First-principles data

According to LDA, the (010) surface of Sc6SiSe5 (C2/m) (5.7 Å film) (remark: doubtful: it includes the strain energy of another functional's geometry) has a surface energy of 1.09 J/m2.

At the HSE06 level, a (11-20) slab of Co3Fe2Pd3 (P3m1) (6.6 Å film) (remark: doubtful: it includes the strain energy of another functional's geometry) shows a surface energy of 1.83 J/m2.

According to r²SCAN+D3(BJ)-ATM, the (10-10) surface of HfZr2 (P6/mmm) (4.3 Å film) has a surface energy of 2.22 J/m2.

At the PBEsol level, a (11-20) slab of Ag2PdSn (P-6m2) (9.0 Å film) shows a surface energy of 0.69 J/m2.

At the HSE06 level, the (10-10) surface of YScPt (P-62m) (18.3 Å film) (remark: doubtful: it includes the strain energy of another functional's geometry) shows a surface energy of 1.29 J/m2.

At the r2SCAN level, the (0001) surface of Pd2TeSe6 (P-31m) (14.5 Å film) shows a surface energy of 0.10 J/m2.

According to MACE-MPA-0 (machine-learned potential), a (100) slab of MgO4Zn3 (I4/mmm) (8.5 Å film) has a surface energy of 0.69 J/m2.

According to PBEsol, a (110) slab of Ni3V2 (Cmcm) (8.3 Å film) has a surface energy of 2.82 J/m2.